{"formula": "Cd₃Mg₂S₃Se₂", "sg": "R3m", "xc": "OFR2", "remark": "doubtful: it includes the strain energy of another functional's geometry", "enthalpy of formation [eV atom⁻¹]": -0.99}
{"formula": "AgCdIrH6", "sg": "F-43m", "xc": "PBEsol", "CBM effective mass [m_0]": 0.57}
{"formula": "AgAu₅", "sg": "P6̄m2", "xc": "r²SCAN+rVV10", "volume per atom [Å³/atom]": 17.2}
{"formula": "MoW₄", "sg": "Fmmm", "case": "+2.4% uniaxial strain along [010]", "xc": "HSE06", "DOS near E_F (about ±0.2 eV) [states/eV per atom]": 0.348, "energy difference ΔE with respect to the unstrained lattice [meV per atom]": 9.982, "σ (uniaxial, tension positive) [GPa]": 8.734}
{"formula": "CuRhTaZn", "sg": "I4̄m2", "xc": "LDA", "remark": "doubtful: it relaxed to a cell whose proportions differ from the given one's by over 8%", "DOS near E_F (about ±0.2 eV) [states/eV per atom]": 1.127, "⟨v_F⟩ [10⁵ m/s]": 1.483}
{"formula": "Mg4Sn3GeN8", "sg": "P1", "xc": "SOGGA", "enthalpy of formation [eV atom⁻¹]": -0.51}
{"formula": "AgNbNiTa", "sg": "P4mm", "xc": "rSCAN", "enthalpy of formation [eV atom⁻¹]": 0.10}
{"formula": "Ba₃O₇Ti₂", "sg": "I4/mmm", "xc": "vdW-DF-C09", "calculated direct band gap [eV]": 1.994}
{"formula": "ScZrTi2P2", "sg": "I4mm", "xc": "HSEsol", "DOS near E_F (about ±0.2 eV) [states/eV per atom]": 0.481}
{"formula": "Ga2SiO5", "sg": "Pnnm", "xc": "r2SCAN", "enthalpy of formation [eV atom⁻¹]": -2.42}
{"formula": "PbGe2S2Se", "sg": "Cmc21", "case": "on the lattice of PbSn2S2Se", "xc": "PET-MAD-S 1.6 (machine-learned potential)", "remark": "without LO-TO splitting", "highest phonon wavenumber at q = 0 (without LO–TO splitting) [1/cm]": 306}
{"formula": "AsKLi₂", "sg": "R3̄m", "xc": "LDA", "m_h* (harmonic average over directions) [m_0]": 0.304}
{"formula": "Na2CdSiSe4", "sg": "I-4", "xc": "r2SCAN", "enthalpy of formation [eV atom⁻¹]": -0.93}
{"formula": "GaInP₃Y", "sg": "P6₃mc", "xc": "PBEsol", "remark": "without LO-TO splitting", "highest phonon wavenumber at q = 0 (without LO–TO splitting) [1/cm]": 360}
{"formula": "CGe₂Si₅", "sg": "Pmm2", "xc": "r2SCAN", "enthalpy of formation [eV atom⁻¹]": 0.18}
{"formula": "BGaN₂", "sg": "Cm", "xc": "PET-OMAD-S (machine-learned potential)", "incompressibility [GPa]": 251}
{"formula": "Mo₃Nb₅", "sg": "Cmmm", "case": "on the lattice of V5Mo3", "xc": "r2SCAN", "DOS near E_F (about ±0.2 eV) [states/eV per atom]": 0.578}
{"formula": "delafossite CuO₂Y", "sg": "R3̄m", "case": "-2% uniaxial strain along [11-20]", "xc": "HISS", "calculated direct band gap [eV]": 4.622}
{"formula": "Cd3Zn3S2Se4", "sg": "P3m1", "case": "+1.6% uniaxial strain along [1-100]", "xc": "PBEsol", "remark": "without LO-TO splitting", "highest phonon wavenumber at q = 0 (without LO–TO splitting) [1/cm]": 315}
{"formula": "Ruddlesden-Popper Ba2ZrO4", "sg": "I4/mmm", "xc": "r2SCAN", "remark": "without LO-TO splitting", "highest phonon wavenumber at q = 0 (without LO–TO splitting) [1/cm]": 535}
{"formula": "CaIr₂SiSn", "sg": "I4mm", "xc": "PBEsol", "C33 [GPa]": 174.8, "C44 [GPa]": 58.46, "Poisson's ratio ν_H in the Hill approximation": 0.272, "speed of sound (longitudinal, polycrystalline) [km s⁻¹]": 4.578, "S-wave velocity of the polycrystalline material [km s⁻¹]": 2.560, "Θ_D (elastic) [K]": 319.6}
{"formula": "CdMg₄S₄Se", "sg": "I4̄m2", "case": "-4.5% biaxial strain in the (110) plane, other dimensions held", "xc": "r2SCAN", "remark": "without LO-TO splitting", "highest phonon wavenumber at q = 0 (without LO–TO splitting) [1/cm]": 433}
{"formula": "Cu₂Ta", "sg": "P6₃/mmc", "xc": "optPBE-vdW", "enthalpy of formation [eV atom⁻¹]": 0.25}
{"formula": "bcc Cu", "xc": "LDA", "DOS near E_F (about ±0.2 eV) [states/eV per atom]": 0.299, "⟨v_F⟩ [10⁵ m/s]": 11.01}
{"formula": "HgIn₄SSb₄", "sg": "R3m", "case": "-1% uniaxial strain along [1-100]", "xc": "PBEsol", "lattice constant c [Å]": 55.03, "ρ_calc [g/cc]": 5.968, "average nearest-neighbor distance [Å]": 2.720, "shortest In nearest-neighbour distance [Å]": 2.488, "distance from In to its farthest first-shell neighbor [Å]": 2.823, "mean strain normal to the load axis [%]": 0.332}
{"formula": "Mg₂N₂Sr", "sg": "P3̄m1", "xc": "TPSS", "calculated direct band gap [eV]": 1.924}
{"formula": "Al₂SiTe", "sg": "I4̄2d", "xc": "PBEsol", "remark": "doubtful", "average ε_∞": 11.32, "mean long-wavelength refractive index": 3.364}
{"formula": "AlAs₂Ga₃Sb₂", "sg": "R3m", "xc": "r2SCAN", "enthalpy of formation [eV atom⁻¹]": -0.32}
{"formula": "Al₄Ga₃SiSr₂", "sg": "P4̄m2", "xc": "MACE-MPA-0 (machine-learned potential)", "lowest zone-center optical phonon frequency (negative if imaginary) [1/cm]": 46.67}
{"formula": "NbS₅Se₅Ti₄", "sg": "P3m1", "xc": "rVV10", "C33 [GPa]": 47.96, "C44 [GPa]": 12.89, "Poisson's ratio ν_H in the Hill approximation": 0.243}
{"formula": "Hf₃W₂", "sg": "R3̄m", "xc": "LDA", "volume per atom [Å³/atom]": 18.3}
{"formula": "anhydrite (CaO₄S)", "sg": "Cmcm", "case": "-0.8% uniaxial strain along [100]", "xc": "LC-ωPBE", "calculated band gap E_g [eV]": 13.92}